First-principles data

crystal & system & method & remark & result \\
\hline
3C polytype of SiC (F-43m) with indium substituting for 3.7% of the carbon at a dopant density of 1.8×10²¹ cm⁻³ & neutral dopants arranged periodically, fixed undoped r2SCAN cell, without spin-orbit interaction & r²SCAN & not checked against measurements & spin splitting of the valence band edge (minority minus majority) 0.009 eV \\
ZnO (P63mc) with Ti on 6.25% of the Zn sites (2.6×10²¹ cm⁻³) & periodic array of neutral dopants, at the undoped r2SCAN lattice, site symmetry m, no spin-orbit coupling & HSE06 on r2SCAN geometries & not checked against measurements; another form is close in energy, and other methods may prefer it; unreliable, as the coarse k-mesh may polarize the carriers falsely & spin splitting of the valence band edge (minority minus majority) 0.012 eV; spin splitting of the conduction band edge (minority minus majority) 0.100 eV \\
ZnSe (F-43m) with In on 6.25% of the Zn sites (1.4×10²¹ cm⁻³) & periodic array of neutral dopants, at the undoped r2SCAN lattice, no spin-orbit coupling & HSE06 on r2SCAN geometries & not checked against measurements; unreliable, as the coarse k-mesh may polarize the carriers falsely; its carriers are neither clearly free nor bound & spin splitting of the valence band edge (minority minus majority) 0.038 eV \\
R3m InGaZnO$_4$ with 25% of the Ga atoms replaced by Nb (3.1×10²¹ cm⁻³) & gallium and zinc occupying different crystal layers, neutral dopant superlattice, r2SCAN cell parameters of the undoped host, site symmetry m (C$_s$), SOC excluded & HSE06 on r2SCAN geometries & not checked against measurements; another form is close in energy, and other methods may prefer it; unreliable, as the coarse k-mesh may polarize the carriers falsely & spin splitting of the valence band edge (minority minus majority) 0.035 eV; spin splitting of the conduction band edge (minority minus majority) 0.169 eV \\
P63mc phase of ZnO incorporating 1.2×10²¹ Tl atoms per cm³ in place of 2.78% of its Zn atoms & neutral dopants arranged periodically, fixed undoped r2SCAN cell, without spin-orbit interaction & HSE06 on r2SCAN geometries & not checked against measurements; unreliable, as the coarse k-mesh may polarize the carriers falsely; its carriers are neither clearly free nor bound & spin splitting of the valence band edge (minority minus majority) 0.033 eV \\